DFT results

When Al₃₂O₄₇ [P2] (wavelength: 193, thickness: 2000, diameter: 50, bias: 3, gap: HSE06, bands: semilocal) is calculated with AMSET (on r2SCAN's bands), the mobility of electrons in the photodiode is 52.4 cm²/(V s) and the mobility of holes in the photodiode is 39.7 cm²/(V s).

When La₆Y₅ScO₁₈ [P2₁/c] is calculated with r2SCAN meta-GGA (remark: without LO-TO splitting), the highest zone-center phonon frequency is 620 cm⁻¹.

We ran strained cells' levels (r2SCAN, without spin-orbit coupling) on In₂Se₃ [R3m] (temperature: 600, bands: hse06, carriers: holes, doping: 19) and found that its holes' deformation potential is 1.7 eV.

When Ba₃Cu₂Sn₂Se₈ [I4̄2d] (temperature: 300) is calculated with Boltzmann equation in PET-MAD, on a structure that the potential relaxed and DFT didn't, the mean lattice thermal conductivity at 300 K by the Boltzmann equation in a learned potential is 0.26 W/(m K), the lattice thermal conductivity in its best direction at 300 K by the Boltzmann equation in a learned potential is 0.26 W/(m K), the lattice thermal conductivity in its worst direction at 300 K by the Boltzmann equation in a learned potential is 0.25 W/(m K), the ratio of the best direction's lattice thermal conductivity to the worst's at 300 K by the Boltzmann equation in a learned potential is 1.05, the mean lattice thermal conductivity with one isotope of each element at 300 K by the Boltzmann equation in a learned potential is 0.26 W/(m K) and the mean width of the phonons, as a share of their frequency, at 300 K by the Boltzmann equation in a learned potential is 7.29 %.

We ran r2SCAN meta-GGA on CaGa₂O₄ [Pna2₁] and found that its shear modulus is 41 GPa and its Young's modulus is 107 GPa.

When SrPb4Se5 [R-3m] is calculated with r2SCAN+rVV10, the lattice thermal conductivity in its best direction at 300 K by the Boltzmann equation in r2SCAN is 1.01 W/(m K).

When PtGeTe [Pca2₁] is calculated with Boltzmann transport in two models of scattering (r2SCAN's bands fitted to HSE06's, with spin-orbit coupling), the two-signed Seebeck coefficient at 600 K is 0.0 μV/K.

When MnCoNi₆ [P4/mmm] is calculated with r2SCAN meta-GGA, the largest atomic moment is 3.59 μB, the magnetisation is 1.35 T, the size of the spin polarisation at Fermi level is 64 % and the lead of parallel spins over the best other order is 45 meV per magnetic atom.

We ran r2SCAN meta-GGA on NaInP [C2/m] and found that its density is 3.71 g/cm³, its energy above competing phases is 1 meV/atom and its cohesive energy is 2.74 eV/atom.

When Mg₂HfN₂ [P3̄m1] (spin-orbit: if heavy) is calculated with Eliashberg theory (on r2SCAN's linear response, with PBEsol's spin-orbit correction), the superconducting temperature by isotropic Eliashberg theory in r2SCAN, with any correction for spin-orbit coupling is 0.0 K, the superconducting temperature by anisotropic Eliashberg theory in r2SCAN, with any correction for spin-orbit coupling is 0.0 K, the electron-phonon coupling λ is 0.25, the logarithmic mean energy of the phonons that couple is 37.2 meV, the Sommerfeld coefficient γ in r2SCAN, with any correction for spin-orbit coupling is 2.51 mJ/(mol K²) and the product of λ and the phonons' mean square energy in r2SCAN, with any correction for spin-orbit coupling is 557 meV².

When BeB₂CN₄ [I4̄2m] is calculated with r2SCAN meta-GGA, the shear modulus is 357 GPa and the Young's modulus is 807 GPa.

We ran r2SCAN+rVV10 on AuGe₄P₃ [P4̄3m] and found that its net magnetic moment is 0.00 μB per atom.

When the Y₃Mg₃N₅(112̄2) surface [P6₃/mmc] is calculated with r2SCAN meta-GGA, the surface energy is 1.92 J/m².

When LiBeSi [P63/mmc] is calculated with DFT (PBEsol), the shear modulus is 49 GPa and the Young's modulus is 118 GPa.

We ran r2SCAN meta-GGA on Ba₂C₁₂HF [P6̄m2] and found that its formation energy is -0.51 eV per atom.

When ZnSiAsP [I212121] is calculated with r2SCAN meta-GGA, the shear modulus is 54 GPa and the Young's modulus is 133 GPa.

When Mn₂HF₃ [P4/nmm] is calculated with r2SCAN+U, the volume is 10.9 Å³ per atom.

When HgZnAsCl [Pna2₁] (wavelength: 355, thickness: 2000, diameter: 80, bias: 5, gap: HSE06, bands: semilocal) is calculated with a photodiode's simulation (drift-diffusion, with HSE06's gap and AMSET on r2SCAN's bands), the photodiode bandwidth is 3.29 GHz, the quantum efficiency at 355 nm is 100 %, the bandwidth-efficiency product is 3.29 GHz and the saturation current density is 228.8 A/cm².

We ran r2SCAN+rVV10 on Rb₂Te₅ [P2₁2₁2₁] and found that its net magnetic moment is 0.00 μB per atom.

We ran r2SCAN+rVV10 on the (100) surface of tetragonal zircon BiVO4 [I41/amd] and found that its ionization potential is 7.63 eV.

When Ni₅Si₃ [P6₃/mcm] is calculated with r2SCAN meta-GGA, the formation energy is -0.48 eV per atom.

We ran r2SCAN meta-GGA on Tb₄YN₃ [P6₃/mmc] and found that its bulk modulus is 93 GPa.

When Sc₂HfC₂ [P3̄m1] is calculated with r2SCAN+D4, the bulk modulus is 113 GPa.

We ran Boltzmann equation in PET-MAD, on a structure that the potential relaxed and DFT didn't on CuAu-I ordered InGaAs2 [P-4m2] (temperature: 300) and found that its mean lattice thermal conductivity at 300 K by the Boltzmann equation in a learned potential is 19.45 W/(m K), its lattice thermal conductivity in its best direction at 300 K by the Boltzmann equation in a learned potential is 20.18 W/(m K), its lattice thermal conductivity in its worst direction at 300 K by the Boltzmann equation in a learned potential is 17.99 W/(m K), its ratio of the best direction's lattice thermal conductivity to the worst's at 300 K by the Boltzmann equation in a learned potential is 1.12, its mean lattice thermal conductivity with one isotope of each element at 300 K by the Boltzmann equation in a learned potential is 19.55 W/(m K) and its mean width of the phonons, as a share of their frequency, at 300 K by the Boltzmann equation in a learned potential is 0.83 %. In the lab, In0.5Ga0.5As (alloy, F-43m) shows a thermal conductivity of 0.05 W/(cm K) (polycrystal, lattice part, minimum of the alloy series).